Computed values

compound, symmetry, system, functional, remark, result
lead tin zinc selenide (Pb2SnZnSe4), Pm, -, PBEsol, -, CBM effective mass 0.44 m_0
ReSTe, F-43m, "+3% biaxial strain in the (111) plane, other dimensions held", r2SCAN, doubtful, E_strain 21.43 meV atom⁻¹
strontium hafnium titanium selenide (Sr2HfTiSe6), P4mm, -, SevenNet-0 (machine-learned potential), without LO-TO splitting, highest phonon wavenumber at q = 0 (without LO–TO splitting) 209 cm-1
quaternary Heusler MnFeCoGa, F-43m, +1.5% biaxial strain in the (001) plane, PBEsol+DMFT, -, maximum dynamically screened moment of a d shell in the paramagnetic state 3.033 Bohr magnetons; instantaneous d-shell moment (maximum over sites) 3.313 Bohr magnetons
barium hafnium titanium oxide (Ba3HfTi2O9), Amm2, -2.25% biaxial strain in the (010) plane, PET-OMat-S (machine-learned potential), -, volume per atom 13.6 Å3/atom
manganese iron germanide (MnFeGe), P63/mmc, at 6 GPa, LDA, -, density of electronic states g(E) within roughly 0.2 eV on either side of the Fermi level 0.763 states/eV per atom; spin polarization near the Fermi level 1.79 %; highest spin magnetic moment among all atomic sites 2.069 Bohr magnetons
gallium aluminum selenide (GaAlSe3), Cmc21, -, PET-OMat-S+D3(BJ) (machine-learned potential), -, Voigt–Reuss–Hill shear modulus 21.21 GPa; Hill Young's modulus EH 53.54 GPa; νH 0.262
Al6Se5S, P3m1, -3% biaxial strain in the (0001) plane, HSE06+D3, -, lattice parameter a 3.592 Å; lattice parameter c 25.35 Å; density 3.451 g/cm³; average nearest-neighbor distance ⟨dNN⟩ 2.387 Å; distance from selenium to the closest atom in its first coordination shell 2.401 Å; distance from selenium to the furthest atom in its first coordination sphere 2.401 Å
lanthanum bismuth arsenide (La2BiAs), P4/mmm, at 2 GPa, PET-MAD-S 1.6 (machine-learned potential), -, volume per atom 31.6 Å3/atom
MgHg2Zn3Te6, Pmm2, at 1 GPa, HSE06, -, computed E_gap 1.40 eV
elpasolite Cs2KGaF6, -, +1% uniaxial strain along [001], HSE06, -, CBM effective mass 0.47 m_0
titanium zirconium tantalum selenide (TiZrTaSe6), P3m1, -, HSE06, -, computed E_gap 0.00 eV
BiInSe2Te, R-3m, -, PET-OMat-S+D3(BJ) (machine-learned potential), -, Voigt–Reuss–Hill shear modulus 10.88 GPa; Hill Young's modulus EH 29.65 GPa; C11 69.01 GPa; C12 39.58 GPa; C13 24.98 GPa; C33 36.03 GPa
intermetallic Ni4AuSn5, P4/mmm, -, PBEsol, doubtful, density of electronic states g(E) within roughly 0.2 eV on either side of the Fermi level 0.584 states/eV per atom
lithium magnesium iodide (Li2MgI4), Cmmm, -, PBEsol, -, computed smallest direct gap 3.467 eV
TaSi5CGe5, P3m1, -, LDA, doubtful: it includes the strain energy of another functional's geometry, ΔEf 0.42 eV/atom